[SevenNet-l3i5 (machine-learned potential)] Pb3CdSeTe3 in Cm, (010) surface, 8.8 Å film: γ_surf = 0.2 J/m²
[PBEsol] Ni5Ga2Sb in I4/mmm (remark: without LO-TO splitting): highest optical phonon frequency at Γ = 260 1/cm
[r2SCAN] Ti6C3O2 in C2/m, (110) surface plane, 8.7-Å-thick slab: E_vac − EF = 3.2 eV
[PBEsol] Ta8Pt in I4/mmm, (100) surface plane, 19.2-Å-thick slab: calculated bandgap = 0.0 eV
[HISS] Ti2GeO6 in P42/mnm, (001) surface, 17.6 Å film: IP = 7.5 eV
[sX-LDA] SrPb2Te3 in P-3m1, (11-20) surface plane, 9.2-Å-thick slab: IP = 5.0 eV
[r2SCAN] Mg2Mo4Ni5Rh in I4/mmm: formation energy from the elements = 0.0 eV atom⁻¹
[HSE06] CdGa2HfO6 in P-3m1, (10-10) surface plane, 5.9-Å-thick slab: γ_surf = 0.5 J/m²
[HSE06] Mg4Pt2InAl in P-6m2: D(E) averaged from about 0.2 eV below to about 0.2 eV above EF = 0.284 states/eV per atom
[rev-vdW-DF2] NiCu6 in P-1: D(E) averaged from about 0.4 eV below to about 0.4 eV above EF = 0.468 states/eV per atom
[PBEsol] AuTe2Cl in Cm, (010) surface plane, 8.0-Å-thick slab: γ_surf = 0.3 J/m²
[vdW-DF-cx] TaCo2Ni in I-4m2, (100) surface plane, 5.4-Å-thick slab: D(E) averaged from about 0.2 eV below to about 0.2 eV above EF = 1.505 states/eV per atom, electron spin polarization in an energy window around EF = -31.57 %, largest on-site spin moment = 1.374 μ_B
[PBEsol] Ruddlesden-Popper Ba2ZrO4 in I4/mmm, Gd substituting for Zr, 1 in 5: net spin magnetization integrated over the cell = 6 μ_B, largest on-site spin moment = 6.499 μ_B
[BEEF-vdW] Pd5Ni in P4/mmm: D(E) averaged from about 0.2 eV below to about 0.2 eV above EF = 1.547 states/eV per atom, electron spin polarization in an energy window around EF = -47.45 %, largest on-site spin moment = 0.912 μ_B
[r2SCAN] Sr2Pt3ZnGe4 in C222: D(E) averaged from about 0.4 eV below to about 0.4 eV above EF = 0.390 states/eV per atom
[PBEsol] SnSiO4 in P63mc (remark: doubtful): directionally averaged hole effective mass (harmonic mean) = 2.762 m_0
[BEEF-vdW] NiAuIn2 in P-3m1: D(E) averaged from about 0.2 eV below to about 0.2 eV above EF = 0.421 states/eV per atom, average Fermi velocity = 8.660 10⁵ m/s
[r2SCAN+SOC] BeHg3S4 in P1, Al_Hg center (site 3 of 3), 1 in every 12 substituted (remark: doubtful: it includes the strain energy of another functional's geometry): substitution energy E_sub = -1.9 eV
[PBEsol] AuInSn in F-43m, (110) surface plane, 11.7-Å-thick slab: γ_surf = 0.6 J/m²
[r2SCAN] Ba3Mg2Zn in P4/mmm, Zn_i^{0} center, 24-atom supercell, referenced to the pure elements (remark: doubtful): formation energy = 0.3 eV
[HSE06] Ba2AuP in R-3m, (11-20) surface plane, 18.5-Å-thick slab: IP = 3.5 eV
[r2SCAN] Hf2ZnC in P63/mmc, (10-10) surface plane, 11.2-Å-thick slab: D(E) averaged from about 0.2 eV below to about 0.2 eV above EF = 0.596 states/eV per atom
[r2SCAN] Bi2AsTe in R-3m, As_Bi^{0} center, calculated in a cell of 32 atoms: average outward displacement of the defect's nearest neighbors = -0.238 Å
[MACE-MPA-0 (machine-learned potential)] Pd4Ag in C2/m, Li_Pd center (next to 4 Ag and 8 Pd), 1 in every 28 substituted: substitution energy E_sub = -1.0 eV
[DD-RSH-CAM] scheelite-type BaWO4 in I41/a, Ru substituting for W, 1 in 4: calculated E_LUMO − E_HOMO = 5.166 eV, net spin magnetization integrated over the cell = 2 μ_B, largest on-site spin moment = 1.091 μ_B
[r2SCAN] NaCdAs in F-43m, (110) surface, 13.8 Å film: average nearest-neighbour interatomic distance = 2.783 Å, slab thickness between the outermost nuclei = 12.34 Å, separation of the closest pair of atoms = 2.680 Å
[HISS] ZrSn2S4Se2 in C2/m, atomically thin sheet, 1L nanosheet: me* = 0.63 m_0
[LDA] BaSrAgBi in F-43m (remark: doubtful: it includes the strain energy of another functional's geometry): formation energy from the elements = -0.6 eV atom⁻¹
[HSE06] Y2Pd4ZnSi3 in P-4m2: D(E) averaged from about 0.4 eV below to about 0.4 eV above EF = 0.427 states/eV per atom
[r2SCAN] IrCo2Al4 in Cmmm: calculated bandgap = 0.0 eV
[HISS+SOC] CaBi2O4 in Fdd2, (010) surface plane, 6.0-Å-thick slab: calculated minimum direct band gap = 3.620 eV
[PBEsol] CdTiTeO6 in P312: bulk modulus K = 123 GPa